First-principles data

compound  system  functional  remark  result
thermal ALD of RuAl on Al-terminated RuAl(100) from RuCp2, then Al(CH3)3, then H2  doses: 10 Pa for 2 s then 100 Pa for 10 s then 100 Pa for 10 s, with 5 s purges  a mean-field microkinetic model on RPBE//rev-vdW-DF2 (worse than guessing on published processes)  this model missed its lab check; the model has no sink for the precursor's carbon, so any that stays limits growth; no growth of RuAl; that may be false, as this functional puts deposition too far uphill; the co-reactant alone keeps depositing its own metal; not yet steady  net Al atom uptake per ALD cycle at 400 °C 0.12 atoms/nm²; net Ru atom uptake per ALD cycle at 400 °C 0.00 atoms/nm²
thermal ALD of CoAl on Al/Co-terminated CoAl(110) from CoCp(CO)2, then Al(N(CH3)2)3, then H2  doses: 10 Pa for 2 s then 100 Pa for 10 s then 100 Pa for 10 s, with 5 s purges  a mean-field microkinetic model on optB88-vdW//rev-vdW-DF2 (worse than guessing on published processes)  this model missed its lab check; the model has no sink for the precursor's carbon, so any that stays limits growth; self-limited growth, with solid C favoured; the cycles swing, perhaps falsely, and their mean is taken  net Al atom uptake per ALD cycle at 400 °C 1.6 atoms/nm²; net Co atom uptake per ALD cycle at 400 °C 1.2 atoms/nm²
thermal ALD of RhAl on Al/Rh-terminated RhAl(110) from Rh(Me-amd)(CO)2, then Al(CH3)3, then H2  doses: 10 Pa for 2 s then 100 Pa for 10 s then 100 Pa for 10 s, with 5 s purges, Me-amd: N,N'-dimethylacetamidinate  a mean-field microkinetic model on r2SCAN+rVV10//rev-vdW-DF2 (worse than guessing on published processes)  this model missed its lab check; growth from the precursor alone may be false; the precursor already loosens a ligand as it lands; the model has no sink for the precursor's carbon, so any that stays limits growth; unlimited, CVD-like growth from an endless supply of gas, off the film's composition, with solid C favoured  net Al atom uptake per ALD cycle at 400 °C 250 atoms/nm²; net Rh atom uptake per ALD cycle at 400 °C 120000 atoms/nm²
thermal ALD of TiAl on Al-terminated γ-TiAl(110) from Ti(CH3CH(CH3)O)4, then Al(N(CH3)2)3, then H2  doses: 10 Pa for 2 s then 100 Pa for 10 s then 100 Pa for 10 s, with 5 s purges  a mean-field microkinetic model on optB88-vdW//rev-vdW-DF2 (worse than guessing on published processes)  this model missed its lab check; the model has no sink for the precursor's carbon, so any that stays limits growth; saturation is unsure, as dense layers rebuild the surface; no growth of TiAl, with solid TiC favoured; that may be false, as this functional puts deposition too far uphill; not yet steady  net Al atom uptake per ALD cycle at 200 °C 0.00 atoms/nm²; net Ti atom uptake per ALD cycle at 200 °C 0.00 atoms/nm²; net Al atom uptake per ALD cycle at 300 °C -0.0073 atoms/nm²; net Ti atom uptake per ALD cycle at 300 °C 0.00 atoms/nm²; net Al atom uptake per ALD cycle at 400 °C -0.033 atoms/nm²; net Ti atom uptake per ALD cycle at 400 °C 0.00 atoms/nm²
thermal ALD of CuAl2 on Al-terminated θ-CuAl2(001) from Cu(hfac)2, then Al(CH3)3, then H2  doses: 10 Pa for 2 s then 100 Pa for 10 s then 100 Pa for 10 s, with 5 s purges, hfac: hexafluoroacetylacetonate  a mean-field microkinetic model on optB88-vdW//rev-vdW-DF2 (worse than guessing on published processes)  this model missed its lab check; the precursor already loosens a ligand as it lands; the model has no sink for the precursor's carbon, so any that stays limits growth; saturation is unsure, as dense layers rebuild the surface; no growth of CuAl2, with solid C favoured; that may be false, as this functional puts deposition too far uphill; the co-reactant alone keeps depositing its own metal; the cycles swing, perhaps falsely, and their mean is taken  net Al atom uptake per ALD cycle at 400 °C 0.063 atoms/nm²; net Cu atom uptake per ALD cycle at 400 °C 0.062 atoms/nm²
thermal ALD of IrAl on Al/Ir-terminated IrAl(110) from Ir(acac)(CO)2, then AlH(CH3)2  doses: 10 Pa for 2 s then 100 Pa for 10 s, with 5 s purges, acac: acetylacetonate  a mean-field microkinetic model on optB88-vdW//rev-vdW-DF2 (worse than guessing on published processes)  this model missed its lab check; growth from the precursor alone may be false; the model has no sink for the precursor's carbon, so any that stays limits growth; the cycles deposit an excess of the co-reactant's metal, with solid C favoured; the co-reactant alone keeps depositing its own metal  net Al atom uptake per ALD cycle at 300 °C 1.4 atoms/nm²; net Ir atom uptake per ALD cycle at 300 °C 0.00 atoms/nm²; net Al atom uptake per ALD cycle at 400 °C 97 atoms/nm²; net Ir atom uptake per ALD cycle at 400 °C 0.00 atoms/nm²
NiAl-on-NiAl(110) thermal ALD (Al/Ni-terminated starting surface, Ni(CO)4 pulse, then Al(CH3)3 pulse, then H2 pulse)  doses: 10 Pa for 2 s then 100 Pa for 10 s then 100 Pa for 10 s, with 5 s purges  a mean-field microkinetic model on optB88-vdW//rev-vdW-DF2 (worse than guessing on published processes)  this model missed its lab check; growth from the precursor alone may be false; the model has no sink for the precursor's carbon, so any that stays limits growth; unlimited, CVD-like growth from an endless supply of gas, off the film's composition, with solid C favoured  net Al atom uptake per ALD cycle at 100 °C 0.00 atoms/nm²; net Ni atom uptake per ALD cycle at 100 °C 4.5 atoms/nm²; net Al atom uptake per ALD cycle at 200 °C 0.26 atoms/nm²; net Ni atom uptake per ALD cycle at 200 °C 730 atoms/nm²
thermal ALD of Al3Sc on Al/Sc-terminated Al3Sc(111) from Sc(Me-amd)Cp2, then Al(CH3)3  doses: 10 Pa for 2 s then 100 Pa for 10 s, with 5 s purges, Me-amd: N,N'-dimethylacetamidinate  a mean-field microkinetic model on RPBE//rev-vdW-DF2 (worse than guessing on published processes)  this model missed its lab check; the model has no sink for the precursor's carbon, so any that stays limits growth; no growth of Al3Sc, with solid C favoured; that may be false, as this functional puts deposition too far uphill; the co-reactant alone keeps depositing its own metal; not yet steady  net Al atom uptake per ALD cycle at 300 °C 0.65 atoms/nm²; net Sc atom uptake per ALD cycle at 300 °C 0.00 atoms/nm²
thermal ALD of Al3Ti on Al-terminated Al3Ti(110) from TiF4, then AlCl3, then H2  doses: 10 Pa for 2 s then 100 Pa for 10 s then 100 Pa for 10 s, with 5 s purges  a mean-field microkinetic model on optB88-vdW//rev-vdW-DF2 (worse than guessing on published processes)  this model missed its lab check; saturation is unsure, as dense layers rebuild the surface; etching; that may be false, as this functional puts deposition too far uphill; the amount may depend on the film's assumed reach; the outcome rests on a by-product's vapour pressure, which is very unsure  net Al atom uptake per ALD cycle at 300 °C -6.5 atoms/nm²; net Ti atom uptake per ALD cycle at 300 °C -2.2 atoms/nm²; net Al atom uptake per ALD cycle at 400 °C -11 atoms/nm²; net Ti atom uptake per ALD cycle at 400 °C -3.8 atoms/nm²